With r²SCAN, we obtain for the (0001) intermetallic SrGaAl surface (P-6m2, no. 187) (top layer half a layer of Sr, then GaAl) a directionally averaged tensile surface stress of -0.7 N/m.
Calculations on the (10-10) intermetallic La<sub>5</sub>Pb<sub>3</sub> surface (P6<sub>3</sub>/mcm, no. 193) (top layer Pb, then La) with r²SCAN yield a directionally averaged tensile surface stress of 1.1 N/m.
With r²SCAN, we obtain for the (001) surface of Ca3Ga2O6 (I4/mmm) (ending in O over Ca) a directionally averaged tensile surface stress of 2.1 N/m.
Calculations on the (110) L12 hafnium trialuminide surface (Pm-3m, no. 221) (top layer half a layer of HfAl, then 2 Al) with r²SCAN yield a directionally averaged tensile surface stress of 2.3 N/m.
Calculations on the (001) U<sub>2</sub>O<sub>2</sub>Te surface (I4/mmm, no. 139) (top layer half a layer of Te, then U) with r²SCAN yield a directionally averaged tensile surface stress of 0.4 N/m.
With r²SCAN, we obtain for the (001) intermetallic Hf<sub>2</sub>Pt<sub>3</sub> surface (I4/mmm, no. 139) (top layer Pt, then Hf) a directionally averaged tensile surface stress of 4.4 N/m.
With r²SCAN, we obtain for the (0001) surface of EuAgP (europium silver phosphide) (P6<sub>3</sub>/mmc, no. 194) (top layer half a layer of Eu, then AgP) a directionally averaged tensile surface stress of 0.3 N/m.
Calculations on the (100) surface of CdZnSe<sub>2</sub> (cadmium zinc selenide) (Pmn2<sub>1</sub>, no. 31) (top layer CdZnSe<sub>2</sub>, then CdZnSe<sub>2</sub>) with r²SCAN+rVV10 yield a directionally averaged tensile surface stress of 0.4 N/m.